Computed values

| crystal | case | theory | remark | result |
|---|---|---|---|---|
| SiO2 (amorphous, densified) | reaction Si-O + HCl → Si-Cl + H-O of one molecule with one Si-O bond, at a typical Si–O–Si linkage of 139°, breaking bond 1.62 Å, target Si bonded to 4 O, leaving O to 2 Si | PBE0-D3(BJ) on r2SCAN+rVV10 geometries | barely checked against measurements; the glass is a bond-switching model; probably about 0.2 eV too low, to judge by coupled cluster on molecules; the attacked bond doesn't fully break | reaction barrier measured from the free molecule and the empty glass 2.26 eV; reaction barrier measured from the molecule's most stable state beside the bond 1.51 eV |
| FE Hf0.5Zr0.5O2(111) (Pca2_1) between (111)-oriented platinum plates with no voltage across them | 6 cation planes thick, ordered alloy, fcc Pt strained to fit the film, abrupt single-domain model, polarization counted from cubic fluorite, with 1/2 H added for each outermost cation at its top interface, polarized away from the top interface | PBEsol on r2SCAN+rVV10 geometries | not checked against measurements; an electrode reconstructed in the reference capacitor | change in the top electron barrier on going from the stoichiometric to the off-stoichiometric interface -0.28 eV |
| amorphous In-Zn oxide (In:Zn = 1:1) | Zn atom (bonded to 5 O at 1.96 to 2.15 Å), defect-free, quenched sample 5 | r2SCAN meta-GGA | such values missed their lab check; a learned potential made the glass | ⁶⁷Zn NMR quadrupolar coupling parameter C_Q 14.4 MHz; quadrupolar asymmetry 0.52 |
| interfacial Cr in the Mo(110)/Ti-TiN(111) coincidence interface (Ti-terminated TiN) | on the most open Mo position, 1 solute per 0.98 nm², 14:13 surface-cell ratio, 0.8° in-plane rotation, TiN under 0.2% and -2.7% strain | r2SCAN meta-GGA | not checked against measurements; an idealized interface, with no sites tried inside the TiN | solute segregation energy, referenced to a substitutional site in bulk Mo (negative values favour segregation) 0.01 eV |